Q: What does r²SCAN on r²SCAN+rVV10 geometries give for Nd-for-Hf substitution at the (010)-plane 180° ferroelectric domain wall in o-phase (Pca2_1) Hf0.5Zr0.5O2 (with the tetragonal pattern reversed and the polar layers in register, which is locally Pbca, cations ordered in planes that alternate along c, charge -1, defect at (0, 0, 0) of the non-polar parent's cell, one defect per 53 Å² of wall, wall moving with oxygen crossing the cation plane) (remark: not checked against measurements; uncorrected for its images' field, which can attract the wall)?
A: The energy barrier for the domain wall to step through the defect in the easier direction is 0.831 eV, the energy barrier for the DW to step through the point defect, hard direction of motion is 0.898 eV, the overall activation energy for the domain wall to cross the defect, easier direction is 0.861 eV and the largest overall uphill energy for the domain wall to get past the defect, harder of the two directions is 0.928 eV.

Q: What does rev-vdW-DF2 with HSE06 band edges give for the point defect Cr(B) in zinc-blende boron monophosphide (space group F-43m, #216) (with the pure elements as reservoirs) (remark: not checked against measurements)?
A: The defect formation energy E^f for a mid-gap Fermi level is 3.90 eV and the most stable charge state with the Fermi level at midgap is 1 e.

Q: What does PBEsol + Boltzmann transport with a constant relaxation time give for CdPt2Sr2 (space group Immm, #71) (r2SCAN structure, axes a < b < c) (remark: the same calculation in r2SCAN missed its lab check on Hall coefficients for a constant mean free path; a component's sign depends on the scattering that is assumed)?
A: The ordinary Hall coefficient for B ∥ a and ω_cτ ≪ 1 at 295 K (R_H < 0 for electrons) is 0.409 ×10⁻¹⁰ m³/C, the low-field ordinary Hall constant at 295 K for a field applied along the b direction (positive if hole-like) is -1.13 ×10⁻¹⁰ m³/C, the low-field ordinary R_H (295 K, H ∥ c) is 0.706 ×10⁻¹⁰ m³/C and the direction-averaged ordinary low-field Hall coefficient R_H at 295 K (negative for electrons) is -0.005 ×10⁻¹⁰ m³/C.

Task: estimate the HSE06 result for F_O in amorphous In-Ga-Zn-O (In:Ga:Zn = 2:3:1) (at an O site originally bonded to Ga at 1.87 Å, Ga at 1.93 Å, In at 2.18 Å, Fermi level at the conduction band minimum, against ½F2 and ½O2) (remark: a learned potential made the glass; not checked against measurements; one site in one model).
Answer: defect formation energy, q = +1 -0.85 eV and defect formation energy, q = -1 1.76 eV